We ran HSE06 ΔSCF on r2SCAN geometries on a scandium substitutional on zinc in zinc-blende ZnS (F-43m) (charge +1, atom: S with 3 Zn at 2.38 Å and 1 Sc at 2.44 Å, 2.4 Å from the defect) (remark: such values missed their lab check, which had only other elements) and found that its S 2p BE shift vs. pristine crystal is 0.53 eV.